ScTi4N5 (C2/m), spin-orbit: if heavy by r2SCAN with the coupling to phonons => Sommerfeld coefficient γ (r2SCAN, SOC-corrected where applicable) 13.38 mJ/(mol K²)
rock salt ScP (#225) by r2SCAN with the coupling to phonons => Sommerfeld coefficient γ (r2SCAN, SOC-corrected where applicable) 0.53 mJ/(mol K²)